DFT results

We ran r2SCAN on SnP2 in Cmmm and found that its zz component of the Sn electric-field-gradient tensor in its principal axis system is -12.1 ×10²¹ V/m², its asymmetry parameter η of the Sn EFG tensor is 0.17, its zz component of the P electric-field-gradient tensor in its principal axis system is -4.15 ×10²¹ V/m² and its asymmetry parameter η of the P EFG tensor is 0.93. We ran r2SCAN+SOC on YInS3 in R-3 and found that its energy separation of the spin-split valence bands is 0.00 meV, its valence-band spin-splitting coefficient α is 0.00 eV Å, its spin splitting of the conduction band is 0.00 meV and its CB spin-splitting coefficient α is 0.00 eV Å. We ran r2SCAN on orthorhombic SnSr2S5 in P21212 and found that its conduction-band effective mass along a is 0.34 mₑ, its electron effective mass along c is 0.47 mₑ and its effective mass of electrons along the crystallographic b axis is 0.65 mₑ. When orthorhombic IrRhNiTa in Pmmm is calculated with r2SCAN, the magnetic moment per atom is 0.2 μB/atom. We ran r2SCAN+rVV10 on monoclinic C13H10N2O4 in P21 and found that its C 2p PDOS per atom integrated over occupied states is 2.7, its barycentre of the filled part of the C 2p band referenced to the valence band edge Ev is -4.74 eV, its H 1s PDOS per atom integrated over occupied states is 0.7, its barycentre of the filled part of the H 1s band referenced to the valence band edge Ev is -5.91 eV, its O 2p PDOS per atom integrated over occupied states is 4.4 and its barycentre of the filled part of the O 2p band referenced to the valence band edge Ev is -3.81 eV. When CaHgP2O7 in P-1 is calculated with r2SCAN, the zz component of the Ca electric-field-gradient tensor in its principal axis system is -2.13 ×10²¹ V/m², the asymmetry parameter η of the Ca EFG tensor is 0.56, the Ca quadrupolar coupling constant CQ (absolute value) is 2.11 MHz and the max. NQR freq. (Ca) is 0.436 MHz. We ran r2SCAN on cubic V4SnS8 in F-43m and found that its dE_g/dP is -14.5 meV/GPa, its computed ∂Eg/∂(ln V) is 0.87 eV, its computed logarithmic volume derivative of the minimum direct bandgap is 0.61 eV, its d(log moment)/d(log volume) is 1.04 and its modulus of hydrostatic compression is 59.9 GPa. We ran HSE06 on orthorhombic Zn2Ni3Ge in Cmmm and found that its computed energy band gap is 0.0 eV. We ran r2SCAN on YAu2Ga3 in C2/m and found that its computed band gap including spin-orbit coupling is 0.00 eV. When orthorhombic PdRhRuNb in Pmmm is calculated with r2SCAN, the niobium 4d density of states at the Fermi energy per eV per niobium atom is 0.31, the ruthenium 4d density of states at the Fermi energy per eV per ruthenium atom is 0.96, the rhodium 4d density of states at the Fermi energy per eV per rhodium atom is 0.79 and the palladium 4d density of states at the Fermi energy per eV per palladium atom is 0.37. When monoclinic Al7Tl3S12 in P21 is calculated with r2SCAN+SOC, the energy separation of the spin-split valence bands is 0.00 meV and the spin splitting of the conduction band is 41 meV. When tetragonal Ga4AgMg5 in P4/mmm is calculated with r2SCAN, the color coordinate L* is 92, the color coordinate a* is 5, the CIELAB yellow-blue coordinate b* is 8 and the C* (CIELAB color) is 9.